* KCu2NbS4 (Ama2): an optimally tuned hybrid (PBE-based, with a spin-orbit correction) calculated Eg,dir − Eg,fund (OT hybrid functional) 0.03 eV
* Sc2TeO6 (P321): an optimally tuned hybrid (PBE-based, with a spin-orbit correction) calculated Eg,dir − Eg,fund (OT hybrid functional) 0.10 eV
* zircon-type ZrSiO4: an optimally tuned hybrid (PBE-based, with a spin-orbit correction) calculated Eg,dir − Eg,fund (OT hybrid functional) 0.32 eV
* Sr3Co(CN)3 (P63/m): an optimally tuned hybrid (PBE-based, with a spin-orbit correction) calculated Eg,dir − Eg,fund (OT hybrid functional) 0.36 eV